rock salt-type HfC(001) with a Co(0001) overlayer by r2SCAN+rVV10 → work of separation 3.00 J/m2, work of adhesion (limited to the metal's work of cohesion) 3.00 J/m2, contact angle θ 79.7 °, separation between the metal and substrate slabs 1.86 Å
InSe(0001) (R3m)/BaSnO3(100) (Pm-3m) interface by r2SCAN+rVV10 → work of separation 0.359 J/m2, minimum distance across the interface d_min 3.05 Å, interfacial dipole shift -0.373 eV
TiB2(10-11) (P6/mmm)/Al(100) (Fm-3m) interface by r2SCAN+rVV10 → work of separation 2.90 J/m2, minimum distance across the interface d_min 2.11 Å, interfacial contact potential 0.302 eV
La2O2Te(101) (I4/mmm)/CaO(100) (Fm-3m) interface by r2SCAN+rVV10 → work of separation 0.742 J/m2, minimum distance across the interface d_min 2.43 Å, interfacial dipole shift 0.0225 eV
PtCoO2(0001) (R-3m)/Sc2Si2O7(110) (C2/m) interface by r2SCAN+rVV10 (remark: this method failed a lab check: work of separation) → work of separation 2.32 J/m2
Ni3Sn4(20-1) (C2/m)/CuInO2(01-12) (R-3m) interface by r2SCAN+rVV10 (remark: this method failed a lab check: work of separation) → work of separation 1.12 J/m2
P4mm PbTiO3(100) on F-43m ZnTe(110) by r2SCAN+rVV10 → work of separation 0.510 J/m2, minimum distance across the interface d_min 1.99 Å, interfacial dipole shift -0.506 eV
CuPd(110) on TiC(001) (rock salt structure) by r2SCAN+rVV10 → work of separation 2.73 J/m2, work of adhesion (limited to the metal's work of cohesion) 2.73 J/m2, contact angle θ 66.5 °, separation between the metal and substrate slabs 2.06 Å
P63/mmc TiSe(10-10) on P4/mmm TiAl(101) by r2SCAN+rVV10 → work of separation 1.96 J/m2, minimum distance across the interface d_min 2.44 Å, interfacial contact potential -0.468 eV
I-42d CuPN2(100) on P63/mmc WSe2(0001) by r2SCAN+rVV10 → work of separation 0.122 J/m2, minimum distance across the interface d_min 2.83 Å, interfacial dipole shift -0.122 eV
ThOSe(001) (P4/nmm)/BaSnO3(100) (Pm-3m) interface by r2SCAN+rVV10 → work of separation 0.707 J/m2, minimum distance across the interface d_min 2.80 Å, interfacial dipole shift -0.844 eV
Xe(110) (Fm-3m)/BAs(110) (F-43m) interface, lattice match 2 by r2SCAN+rVV10 → work of separation 0.130 J/m2, minimum distance across the interface d_min 4.02 Å, interfacial dipole shift -0.135 eV
Fm-3m CaS(100) on R-3m Ba3As2O8(01-12) by r2SCAN+rVV10 → work of separation 0.683 J/m2, minimum distance across the interface d_min 2.36 Å, interfacial dipole shift 1.20 eV
Fm-3m RbF(100) on I-4 Cu2ZnSnS4(001), fit 2 by r2SCAN+rVV10 → work of separation 0.564 J/m2, minimum distance across the interface d_min 1.95 Å, interfacial dipole shift -2.20 eV
Pnnm PtGe2(101) on P63/mmc InGaO3(10-10), fit 2 by r2SCAN+rVV10 (remark: this method failed a lab check: work of separation) → work of separation 1.12 J/m2
PbTe(100) (Fm-3m)/NaHF2(01-12) (R-3m) interface by r2SCAN+rVV10 → work of separation 0.225 J/m2, minimum distance across the interface d_min 2.84 Å, interfacial dipole shift 0.106 eV
ZnTe(110) (F-43m)/K2PtS2(011) (Immm) interface by r2SCAN+rVV10 → work of separation 0.282 J/m2, minimum distance across the interface d_min 2.42 Å, interfacial dipole shift 1.39 eV
Pt(111) (Fm-3m)/Ba2TiO4(001) (P21/c) interface by r2SCAN+rVV10 (remark: this method failed a lab check: work of separation) → work of separation 0.877 J/m2
Ag(111) (Fm-3m)/Li3P(10-10) (P63/mmc) interface by r2SCAN+rVV10 (remark: this method failed a lab check: work of separation) → work of separation 0.763 J/m2
Pnma Ni2Si(001) on P-3m1 SnSe2(0001) by r2SCAN+rVV10 (remark: this method failed a lab check: work of separation) → work of separation 1.55 J/m2
SrTiO3(110) (Pm-3m)/PbI2(0001) (P63mc) [4H polytype] interface, lattice match 2 by r2SCAN+rVV10 → work of separation 0.266 J/m2, minimum distance across the interface d_min 3.27 Å, interfacial dipole shift 0.189 eV
Pb(100) (Fm-3m)/W(100) (Im-3m) interface by r2SCAN+rVV10 → work of separation 3.09 J/m2, minimum distance across the interface d_min 2.85 Å, interfacial contact potential -0.558 eV
SrGa4(112) (I4/mmm)/CdZnTe2(001) (P-4m2) [zincblende (100)] interface by r2SCAN+rVV10 (remark: this method failed a lab check: work of separation) → work of separation 0.821 J/m2
LaS(100) (Fm-3m)/Ag(100) (Fm-3m) interface by r2SCAN+rVV10 → work of separation 1.31 J/m2, minimum distance across the interface d_min 3.41 Å, interfacial contact potential -2.25 eV
VN(100) (Fm-3m)/TaIr3(100) (Pm-3m) interface by r2SCAN+rVV10 → work of separation 3.23 J/m2, minimum distance across the interface d_min 2.09 Å, interfacial contact potential -1.37 eV
Au(100) (Fm-3m)/Ag2ZnSiO4(010) (Pc) interface by r2SCAN+rVV10 (remark: this method failed a lab check: work of separation) → work of separation 1.39 J/m2
Ni2Si(001) (Pnma)/Nb3Si2(111) (P4/mbm) interface by r2SCAN+rVV10 → work of separation 4.09 J/m2, minimum distance across the interface d_min 2.17 Å, interfacial contact potential 0.609 eV
NiFe2O4(010) (Imma) [spinel (110)]/BaTiO3(110) (P4mm) interface, lattice match 2 by r2SCAN+rVV10 → work of separation 2.62 J/m2, minimum distance across the interface d_min 1.89 Å, interfacial dipole shift 0.646 eV
NbPd3(001) (I4/mmm)/Ta2AlC(0001) (P63/mmc) interface by r2SCAN+rVV10 → work of separation 5.60 J/m2, minimum distance across the interface d_min 2.66 Å, interfacial contact potential -0.383 eV
La2O2Te(103) (I4/mmm)/BaSnO3(110) (Pm-3m) interface by r2SCAN+rVV10 → work of separation 1.49 J/m2, minimum distance across the interface d_min 2.10 Å, interfacial dipole shift -0.641 eV
Be(10-11) (P63/mmc)/InGaP2(100) (P-4m2) [zincblende (110)] interface, lattice match 3 by r2SCAN+rVV10 (remark: this method failed a lab check: work of separation) → work of separation 1.47 J/m2
I41/amd Mo2N(001) on I4/mcm Mo5Si3(100) by r2SCAN+rVV10 → work of separation 3.94 J/m2, minimum distance across the interface d_min 2.12 Å, interfacial contact potential -0.613 eV